crystal & symmetry & case & functional & remark & surface energy [J/m²] \\
\hline
LaPd3Si & P4mm & (111)-oriented surface & DFT-PBEsol & - & 1.3 \\
Zr4Ni4Ge3Si & P-43m & (110)-oriented surface, no spin & r2SCAN+rVV10 & - & 2.7 \\
NiIr2 & Immm & (013)-oriented surface, no spin & DFT-r2SCAN & - & 2.5 \\
Ti4WGe3 & I4/mcm & (321)-oriented surface & DFT-r2SCAN & - & 2.1 \\
K2CdH4 & Pnma & (010)-oriented surface & DFT-r2SCAN & - & 0.3 \\
cubic antiperovskite Ba3SnO & - & (110)-oriented surface & r2SCAN+rVV10 & - & 0.7 \\
ZnSiSe & Pmn21 & (010) surface & DFT-r2SCAN & - & 0.4 \\
Li2TlBiMgSe4 & R3m & (10-17)-oriented surface & DFT-r2SCAN & - & 0.3 \\
Zr13Hg6N8 & P-3m1 & (0001)-oriented surface & DFT-PBEsol & - & 0.9 \\
Cu17AuIn9Ga9O36 & P3m1 & (10-10) surface & DFT-r2SCAN & - & 0.7 \\
Si5O2N2 & P21 & (10-1)-oriented surface & DFT-r2SCAN & - & 1.4 \\
Mg3Cu2 & P4132 & (111)-oriented surface & DFT (LDA) & - & 1.1 \\
AgZn2InS4 & I-42m & (101)-oriented surface & DFT-r2SCAN & - & 0.5 \\
La3AgSnS7 & P63 & (10-11)-oriented surface & r2SCAN+rVV10 & may be polar & 0.8 \\
Na9Li3BiNb3O16 & R3m & (13-41)-oriented surface & DFT-r2SCAN & - & 0.7 \\
MoSn15Ge16Si31As & P1 & (010)-oriented surface & DFT-r2SCAN & - & 0.9 \\
RbV3O8 & P21/m & (100)-oriented surface & DFT-r2SCAN & - & 0.2 \\
Cd2Zn4(NH2)3F9 & P21 & (013)-oriented surface & DFT-r2SCAN & - & 0.3 \\
HfZrAgH3 & P4/nmm & (105)-oriented surface & DFT-r2SCAN & - & 1.6 \\
CaMgAl2Si2N6 & Pc & (011)-oriented surface & DFT-r2SCAN & may be polar & 2.0 \\
CaB3N & P4/mbm & (001)-oriented surface & DFT-r2SCAN & - & 1.4 \\
Li2SrGeTe4 & I-42m & (001)-oriented surface & r2SCAN+rVV10 & - & 0.5 \\
Zn2Sc3In5Sn2O18 & P3 & (0001)-oriented surface & DFT-r2SCAN & - & 1.4 \\
Y2CoRu & Fm-3m & (331)-oriented surface & DFT-r2SCAN & - & 1.5 \\
IrOsSbTeSeS & P21 & (100)-oriented surface & r2SCAN+rVV10 & - & 1.4 \\
Y3Ir4Pb2 & I4/mmm & (001)-oriented surface & DFT-r2SCAN & - & 0.2 \\
AgCdBeAlS4 & I-4 & (110)-oriented surface & r2SCAN+rVV10 & - & 1.0 \\
Pt3AgSn4 & P-3m1 & (10-13) surface & DFT-r2SCAN & - & 1.0 \\
Cu2InBS4 & I-4 & (211)-oriented surface & DFT-r2SCAN & may be polar & 0.6 \\
Ni3PdSi4 & P21/m & (001) surface, no spin & DFT-r2SCAN & - & 1.7 \\
Zn2Mo3O8 & P63mc & (10-10)-oriented surface & DFT-r2SCAN & - & 2.1 \\
PaTc3B2 & P6/mmm & (21-31)-oriented surface & DFT-r2SCAN & - & 2.2 \\